Computed values

We ran HISS on a Si dangling bond (backed by three Si, a centre of the Pb family) near the interface of SiO2 on Si(001) (1.0 Å into the Si from interface 1, Fermi level at the VBM of Si, against H2 molecules) (remark: one site in one model; not checked against measurements) and found that its formation energy relative to the H-passivated site (q = +1) is 1.52 eV, its formation energy relative to the H-passivated site (q = 0) is 1.28 eV and its formation energy relative to the H-passivated site (q = -1) is 2.38 eV.